CaTiO2Cl2 in #25; PBE+D3(BJ); energy of formation -2.56 eV per atom
Au2In2Bi in #156; PET-OMat-S (machine-learned potential); energy of formation -0.12 eV per atom
TlNbC2 in #186; DFT-PBE; energy of formation 0.80 eV per atom
In2GaNAs2 in #44; SevenNet-0 (machine-learned potential); energy of formation -0.02 eV per atom
In6Ga2Te7S in #38; DFT-PBEsol; energy of formation -0.30 eV per atom
6H-silicon carbide in #186; DFT-PBEsol; energy of formation -0.28 eV per atom [expt.: formation enthalpy = -65.2 kJ/mol (6H, 298 K)]
Na3CaYSe4 in #215; DFT-PBE; energy of formation -1.28 eV per atom
Na4MnN2S in #123; MACE-MPA-0 (machine-learned potential); energy of formation -0.29 eV per atom